[r²SCAN shifted to the HSE06 gap] Li3RhO3 (space group R-3, rhombohedral): n∞ = 2.13, electronic dielectric constant = 4.55, refractive index n (λ = 589 nm) = 2.22, optical anisotropy Δn in the long-wavelength limit = 0.101, 589 nm birefringence = 0.117, Abbe number = 16